We ran DFT (PBEsol) on Gd₃ZrO [P4̄m2, tetragonal] (-3% uniaxial strain along [001]) and found that its DOS near EF (about ±0.4 eV) is 1.049 states/eV per atom, its highest zone-center phonon frequency of the computed cell is 445.4 cm-1, its largest local magnetic moment (spin contribution) is 6.956 Bohr magnetons, its strain energy is 5.379 meV per atom and its tension-positive uniaxial stress is -2.762 GPa.
When TiNb2AlC2 [P3m1] is calculated with WC, the DOS near EF (about ±0.4 eV) is 0.349 states/eV per atom.
When Sc₂PN [P4/mmm, tetragonal] is calculated with r2SCAN meta-GGA, the DOS near EF (about ±0.4 eV) is 0.071 states/eV per atom and the highest zone-center phonon frequency of the computed cell is 459.8 cm-1.
We ran r2SCAN+SOC on HfMoCN [P6̄, hexagonal] and found that its DOS near EF (about ±0.4 eV) is 0.421 states/eV per atom.
When Mg₃Ta₂NbN₆ [C2/m, monoclinic] is calculated with rev-vdW-DF2, the DOS near EF (about ±0.4 eV) is 0.316 states/eV per atom.
When Fe2SnPb [Imm2] is calculated with DFT (PBEsol), the DOS near EF (about ±0.4 eV) is 0.858 states/eV per atom, the spin polarization near the Fermi level is -26.52 %, the GH is 50.82 GPa, the Hill Young's modulus EH is 128.9 GPa, the highest zone-center phonon frequency of the computed cell is 247.6 cm-1 and the largest local magnetic moment (spin contribution) is 2.120 Bohr magnetons.
We ran r2SCAN meta-GGA on LaHg₃Si [Fmm2, orthorhombic] and found that its DOS near EF (about ±0.4 eV) is 0.331 states/eV per atom and its highest zone-center phonon frequency of the computed cell is 311.6 cm-1.
We ran DFT (PBEsol) on Y₆BiO₁₂ [R3̄, rhombohedral] (-4.5% biaxial strain in the (11-20) plane) and found that its DOS near EF (about ±0.4 eV) is 0.499 states/eV per atom, its strain energy is 44.67 meV per atom and its average in-plane stress (tensile positive) is -12.04 GPa.
When MnIr₃ [P4/mmm, tetragonal] is calculated with HSE06 hybrid DFT (remark: not the ground state), the DOS near EF (about ±0.4 eV) is 0.713 states/eV per atom and the largest local magnetic moment (spin contribution) is 3.992 Bohr magnetons.
We ran DFT (PBEsol) on Hf₃V₃C₂N₄ [P3m1, trigonal] and found that its DOS near EF (about ±0.4 eV) is 0.513 states/eV per atom, its GH is 164.5 GPa, its Hill Young's modulus EH is 413.5 GPa, its elastic stiffness c11 is 494.9 GPa, its elastic stiffness c12 is 146.9 GPa and its elastic stiffness c13 is 201.4 GPa.
When FrPtCl₅F [Cm, monoclinic] is calculated with DFT (PBEsol), the DOS near EF (about ±0.4 eV) is 1.108 states/eV per atom and the highest zone-center phonon frequency of the computed cell is 503.9 cm-1.
When Ni₈B₃C [P422, tetragonal] is calculated with r2SCAN meta-GGA, the DOS near EF (about ±0.4 eV) is 0.581 states/eV per atom, the GH is 89.92 GPa, the Hill Young's modulus EH is 243.2 GPa, the elastic stiffness c11 is 447.9 GPa, the elastic stiffness c12 is 234.9 GPa and the elastic stiffness c13 is 191.1 GPa.